K3AuGe4 (potassium gold germanide) (space group Pmmn), (010) facet by DFT-r2SCAN → surface energy per unit area 0.30 J/m2
LaAgZnAs2 (lanthanum silver zinc arsenide) (space group P3m1) by a fit to the RPA's screening (on r²SCAN's bands) → screening wave vector 1.27 Å⁻¹
K2Cu(SeO4)2·6H2O (space group P21/c) by r²SCAN+U+rVV10 → compression modulus 29 GPa
Ba3V2O8 (space group R-3m) by r²SCAN+rVV10 → magnetic moment 0.00 μB/atom
In2TeS4 (space group I4/m) by DFT-r2SCAN → atomic volume 26.7 Å^3/atom
Ca-Al compound Ca5Al2 (space group Ibam) by DFT-r2SCAN → ρ 1.89 g cm⁻³, energy relative to the most stable decomposition products 24 meV per atom, cohesive energy per atom 2.68 eV atom⁻¹, DOS(EF) 0.34 per eV per atom
Mg-Pd compound Mg5Pd (space group P-62m) by DFT-r2SCAN → magnetic moment 0.00 μB/atom
NdCo12B6 (neodymium cobalt boride) (space group R-3m), (02-21) facet by DFT-r2SCAN → surface energy per unit area 2.40 J/m2